Simulation summary

formula  symmetry  case  method  remark  result
ZrO2/SiO2 on Si(001)  -  O atom (bonded to 2 Si at 1.65 to 1.66 Å with an angle of 144°; 6.9 Å from the defect's centre; 0.1 Å into the Si from the Si/SiO2 interface at the channel's upper face) at interstitial H (charge -1; 2.7 Å into the amorphous SiO2 from the SiO2/ZrO2 interface nearest the channel's upper face) in a stack  HSE06 ΔSCF  atoms' shifts narrowly missed their lab check; one small model of the interface  ΔEB(O 1s) relative to the same atom in the defect-free system -0.05 eV
clean anatase TiO₂(101)  -  O atom (bonded to C, and to Ti of the surface) of intact adsorbed EtCOOH, surface coverage 0.86 nm⁻²  r2SCAN ΔSCF on r2SCAN+rVV10 geometries  not checked against measurements  O 1s chemical shift referenced to O bonded to C in gas-phase EtCOOH -0.19 eV; initial-state part of the O 1s shift (relative to O bonded to C in gaseous EtCOOH) 1.52 eV; final-state (screening) part of the O 1s shift (relative to O bonded to C in gaseous EtCOOH) -1.71 eV
alpha-quartz silica  P3₂21  gallium replacing silicon neighboring the potassium interstitial, charge 0, atom: O with 1 Si at 1.59 Å, 1 Ga at 1.85 Å and 1 K at 2.38 Å, 1.8 Å from the defect  HSE06 ΔSCF on r2SCAN geometries  such values missed their lab check  O 1s BE shift vs. pristine crystal -1.27 eV
amorphous Al2O3 between TaN(001) electrodes  -  O atom (bonded to 3 Al at 1.74 to 1.79 Å; 4.7 Å into the amorphous Al2O3 from the electrode's outer plane) in a stack  r2SCAN ΔSCF  atoms' shifts narrowly missed their lab check; one small model of the interface; the stack has a lower, rebuilt form; the shift's zero is unsure by a few tenths of an eV  ΔBE(O 1s) vs. the mean in amorphous Al₂O₃ at 3–5.5 Å from the metal 0.37 eV
wurtzite BeO  P63mc  F on O's site next to a vacancy of Be, charge -1, atom: O with 3 Be at 1.54 to 1.55 Å, 1.8 Å from the defect  HSE06 ΔSCF on r2SCAN geometries  such values missed their lab check  O 1s BE shift vs. pristine crystal -2.23 eV
a-In–Ga–Zn–O with cation ratio In:Ga:Zn = 1:3:6  -  O atom (of a hydroxyl; neighbours Zn at 1.96 Å (which has 3 O), In at 2.12 Å (6 O); H at 0.984 Å; 0.98 Å from the defect) at interstitial H (charge -1; as a hydroxyl; nearest metals Zn at 2.3 Å, Zn at 2.3 Å, Zn at 2.6 Å, Zn at 2.7 Å and In at 2.8 Å)  HSE06 ΔSCF on r2SCAN geometries  a learned potential made the glass; metals trap two of the electrons, and in HSE06 such forms are almost never as stable as charge +1; without the cell's charged background, about 0.2 eV higher per unit of positive charge  O 1s XPS binding energy shift vs. the mean over O atoms in the defect-free film 0.32 eV
bare Ag(111)  -  O atom (in ClMoO2; bonded to Mo) of the adsorbed product of the step MoO2Cl2 → MoO2Cl* + Cl*, coverage 0.87 per nm²  RPBE ΔSCF on r2SCAN+rVV10 geometries  not checked against measurements; the product may have lower forms  O 1s binding energy shift relative to O bonded to Mo in gas-phase MoO₂Cl₂ (work function of the adsorbate-free surface added) -4.02 eV
hydroxylated monoclinic HfO2(-111), with 2.3 terminal OH and 2.3 bridging OH per nm²  -  O atom (bonded to S, and to Hf of the surface; one of 2 alike) of intact adsorbed SO2, coverage 0.76 per nm²  PBEsol ΔSCF on r2SCAN+rVV10 geometries  not checked against measurements  O 1s XPS chemical shift referenced to the O atom bonded to S in the free SO₂ molecule -3.12 eV
β-Ga2O3  C2/m  Re on Ga's site, charge +4, on the Ga site with 4 O at 1.84 to 1.87 Å, atom: O with 1 Re at 1.75 Å, 1.7 Å from the defect  HSE06 ΔSCF on r2SCAN geometries  such values missed their lab check  O 1s core-level shift relative to the same site in the perfect crystal 3.34 eV; O 1s core-level shift with respect to the site-averaged pristine bulk value 3.11 eV
a-In–Ga–Zn–O with cation ratio In:Ga:Zn = 2:1:1  -  O atom (of those within 4 Å) whose 1s level changes most at an O vacancy holding one H (charge -1; with two electrons trapped on metals)  r2SCAN ΔSCF  not checked against measurements; a learned potential made the glass; without the cell's charged background, about 0.2 eV higher per unit of positive charge; most sites may ionize in a larger cell; some sites aren't minima in HSE06; some sites include a lasting rearrangement of the glass; most sites are probably less stable than at charge +1  mean shift in O 1s core-electron binding energy (ΔCEBE) across 34 sites, measured from the oxygen average in the defect-free film -0.25 eV; lowest of 34 site-resolved oxygen 1s binding-energy shifts, with the oxygen mean in the defect-free film taken as zero -1.00 eV; highest O 1s core-level shift among 34 sites, relative to the mean O 1s binding energy of the defect-free film 0.60 eV; ΔEB(O 1s) averaged over the 6 sites with a first coordination shell of 2 In and 1 Ga, measured from the mean O value in the film without defects -0.05 eV; ΔEB(O 1s) averaged over the 3 sites with a first coordination shell of 2 In and 1 Zn, measured from the mean O value in the film without defects -0.81 eV; mean shift in O 1s core-electron binding energy (ΔCEBE) across the 5 sites whose first coordination shell is 3 In, measured from the O average in the defect-free film -0.74 eV
clean In₀.₅Ga₀.₅As(110) slab  -  O atom (bonded to O, and to Ga and In of the surface) of intact adsorbed O2, surface coverage 0.69 nm⁻²  PBEsol ΔSCF on r2SCAN+rVV10 geometries  not checked against measurements; the alloy is an ordered stand-in; a bond of the surface opens; less sure, as electrons probably drifted into a level that the hole pulls down  ΔBE(O 1s) vs. gas-phase H₂O (reference O bonded to 2 H) -3.60 eV
HfZrO4  Pc  Mg on Hf's site next to Si on Hf's site, polar orthorhombic phase, Hf and Zr in alternate (001) planes, charge -2, atom: O with 1 Si at 1.69 Å, 2 Zr at 2.15 to 2.33 Å and 1 Mg at 2.19 Å, 1.7 Å from the defect  HSE06 ΔSCF on r2SCAN geometries  such values missed their lab check  O 1s core-level shift relative to the same site in the perfect crystal 1.08 eV; O 1s core-level shift with respect to the site-averaged pristine bulk value 0.84 eV